Calculated properties

According to at 0 K, r²SCAN+rVV10, GaAlSe3 in Cc has a max. clamped EO coefficient r_ij of 7.77 pm/V, a maximum n³r (clamped) of 127.0 pm/V and a clamped (n³r/ε)_max with ε along the field of 12.24 pm/V. At the at 0 K, r²SCAN level, CaO14Si4Ta2 in Pmc21 shows a max. clamped EO coefficient r_ij of 18.72 pm/V, a clamped n³r along the optimal direction of 103.4 pm/V and a highest ratio of constant-strain n³r to relative permittivity along the field of 2.15 pm/V. According to at 0 K, r²SCAN+D4, FIO2 in Pca21 has a max. clamped EO coefficient r_ij of 11.96 pm/V, a maximum n³r (clamped) of 73.1 pm/V and a clamped (n³r/ε)_max with ε along the field of 12.63 pm/V. According to at 0 K, r²SCAN, O14Si4SrTa2 in Pc has a max. clamped EO coefficient r_ij of 40.20 pm/V, a clamped n³r along the optimal direction of 241.9 pm/V and a highest ratio of constant-strain n³r to relative permittivity along the field of 10.38 pm/V.